Simulation summary

- cubic yttrium oxide, pair made of a F atom occupying an O lattice site and a Hf atom occupying an Y lattice site, charge -1, spin 1/2, on the Y site with 6 O at a mean 2.28 Å, about C1 symmetry: hybrid DFT (HSE06) total net spin on fluorine atoms 0.00 electrons, total net spin on hafnium atoms 0.00 electrons, total net spin on oxygen atoms 0.37 electrons, total net spin on yttrium atoms 0.62 electrons
- monoclinic HfO2 in P21/c, S on O's site next to interstitial F, charge 0, spin 1/2, on the O site with 3 Hf at a mean 2.08 Å, about C1 symmetry: hybrid DFT (HSE06) (remark: this charge is never the stable one) total net spin on fluorine atoms 0.02 electrons, total net spin on hafnium atoms 0.04 electrons, total net spin on oxygen atoms 0.43 electrons, total net spin on sulfur atoms 0.52 electrons
- diamond cubic Si in Fd-3m, Se on Si's site next to interstitial F, charge 0, spin 1/2, about Cs symmetry: hybrid DFT (HSE06) (remark: probably depends on the cell's size; sensitive to the k-mesh) total net spin on fluorine atoms 0.02 electrons, total net spin on selenium atoms 0.03 electrons, total net spin on silicon atoms 0.95 electrons
- Si2N2O in Cmc21, F on O's site next to F on O's site, charge -1, spin 1/2, about Cs symmetry: r²SCAN on HSE06 geometries (remark: this charge is never the stable one) total net spin on fluorine atoms 0.18 electrons, total net spin on nitrogen atoms 0.20 electrons, total net spin on oxygen atoms 0.01 electrons, total net spin on silicon atoms 0.61 electrons
- hexagonal lanthanum oxide, pair made of a F atom occupying an O lattice site and a N atom occupying an O lattice site, charge -1, spin 1/2, on the O site with 6 La at a mean 2.73 Å and the O site with 4 La at a mean 2.39 Å, about Cs symmetry: r²SCAN on HSE06 geometries (remark: this charge is never the stable one; the defect's images may have set the spin's place) total net spin on fluorine atoms 0.01 electrons, total net spin on lanthanum atoms 0.54 electrons, total net spin on nitrogen atoms 0.06 electrons, total net spin on oxygen atoms 0.39 electrons
- monoclinic ZrO2 in P21/c, F on O's site next to N on O's site, charge +1, spin 1/2, on the O site with 3 Zr at a mean 2.09 Å and the O site with 3 Zr at a mean 2.09 Å, about C1 symmetry: PBEsol on HSE06 geometries (remark: this charge is never the stable one) total net spin on fluorine atoms 0.00 electrons, total net spin on nitrogen atoms 0.77 electrons, total net spin on oxygen atoms 0.23 electrons, total net spin on zirconium atoms 0.00 electrons
- IGZO in No. 10, pair made of a Li atom occupying a Zn lattice site and an interstitial F atom, Ga and Zn ordered in rows, charge -1, spin 1/2, about C1 symmetry: r²SCAN on HSE06 geometries total net spin on fluorine atoms 0.07 electrons, total net spin on gallium atoms -0.01 electrons, total net spin on indium atoms 0.00 electrons, total net spin on lithium atoms 0.00 electrons, total net spin on oxygen atoms 0.92 electrons, total net spin on zinc atoms 0.02 electrons
- diamond-cubic Ge in Fd-3m, vacancy of Ge next to interstitial F, at the measured lattice, charge 0, spin 1/2, about Cs symmetry: PBEsol on HSE06 geometries (remark: sensitive to the k-mesh) total net spin on fluorine atoms 0.04 electrons, total net spin on germanium atoms 0.96 electrons
- alpha-quartz germanium dioxide, pair made of a F atom occupying an O lattice site and a F atom occupying an O lattice site, charge -1, spin 1/2, about C1 symmetry: r²SCAN on HSE06 geometries (remark: this charge is never the stable one) total net spin on fluorine atoms 0.05 electrons, total net spin on germanium atoms 0.61 electrons, total net spin on oxygen atoms 0.33 electrons